DFT results

At the an independent-particle absorption spectrum (r²SCAN+rVV10, shifted to HSE06's gap) level, Cd2Cl5(CN) [Cm] shows a birefringence at a wavelength of 589 nm of 0.600, a refractive index at 589 nm of 1.84 and a theoretical optical absorption edge minus bandgap of 0.53 eV.
According to an independent-particle absorption spectrum (r²SCAN+rVV10, shifted to HSE06's gap), Cs2Si2Se5 [C2/c] has a birefringence at a wavelength of 589 nm of 0.161, a refractive index at 589 nm of 2.25 and a theoretical optical absorption edge minus bandgap of 0.26 eV.
At the an independent-particle absorption spectrum (r²SCAN+rVV10, shifted to HSE06's gap) level, Li3TaSe4 [P-43m] shows a birefringence at a wavelength of 589 nm of 0.000, a refractive index at 589 nm of 2.14 and a theoretical optical absorption edge minus bandgap of 0.37 eV.
At the an independent-particle absorption spectrum (r²SCAN+rVV10, shifted to HSE06's gap) level, Li2Sn2Te3 [R-3m] shows a birefringence at a wavelength of 589 nm of 0.565, a refractive index at 589 nm of 5.83 and a theoretical optical absorption edge minus bandgap of 0.27 eV.
At the an independent-particle absorption spectrum (r²SCAN, shifted to HSE06's gap) level, Ca2ZnWN4 [I-4] shows a birefringence at a wavelength of 589 nm of 0.001, a refractive index at 589 nm of 2.43 and a theoretical optical absorption edge minus bandgap of 0.32 eV.
According to an independent-particle absorption spectrum (r²SCAN+rVV10, shifted to HSE06's gap), Zn2SbBF4 [Pna21] has a birefringence at a wavelength of 589 nm of 0.155, a refractive index at 589 nm of 2.17 and a theoretical optical absorption edge minus bandgap of 0.18 eV.
At the an independent-particle absorption spectrum (r²SCAN, shifted to HSE06's gap) level, Li2CuTaS4 [P-42m] shows a birefringence at a wavelength of 589 nm of 0.201, a refractive index at 589 nm of 2.14 and a theoretical optical absorption edge minus bandgap of 0.33 eV.
According to an independent-particle absorption spectrum (r²SCAN, shifted to HSE06's gap), Hg6Sb2OF12 [P1] has a birefringence at a wavelength of 589 nm of 0.307, a refractive index at 589 nm of 1.94 and a theoretical optical absorption edge minus bandgap of 0.15 eV.
According to an independent-particle absorption spectrum (r²SCAN, shifted to HSE06's gap), Sb4O5 [I-4m2] has a birefringence at a wavelength of 589 nm of 0.012, a refractive index at 589 nm of 2.27 and a theoretical optical absorption edge minus bandgap of 0.19 eV.
According to an independent-particle absorption spectrum (r²SCAN, shifted to HSE06's gap), BaTeS3 [P21/m] has a birefringence at a wavelength of 589 nm of 0.481, a refractive index at 589 nm of 2.54 and a theoretical optical absorption edge minus bandgap of 0.37 eV.
At the an independent-particle absorption spectrum (r²SCAN+rVV10, shifted to HSE06's gap) level, KCuTe [P63/mmc] shows a birefringence at a wavelength of 589 nm of 0.873, a refractive index at 589 nm of 2.83 and a theoretical optical absorption edge minus bandgap of 0.02 eV.
According to an independent-particle absorption spectrum (r²SCAN+rVV10, shifted to HSE06's gap), Rb2TaNbN4 [I-4] has a birefringence at a wavelength of 589 nm of 0.002, a refractive index at 589 nm of 2.48 and a theoretical optical absorption edge minus bandgap of 0.11 eV.